First-principles data

- diamond cubic Si [Fd-3m], Zn on Si's site next to a vacancy of Si, charge -1, spin 1/2, about Cs symmetry, nucleus: Si with 3 Si at 2.36 to 2.39 Å and 1 Zn at 2.78 Å, with the most spin: HSE (remark: the isotropic part lacks core polarization) isotropic ²⁹Si hyperfine coupling a -265 MHz, axial ²⁹Si hyperfine coupling b (A∥ = a + 2b) -22.6 MHz